First-principles data

EV93 run on Sr6SeTe5(010) slab (C2/m), 20.8 Å slab finished: ionization potential = 3.99 eV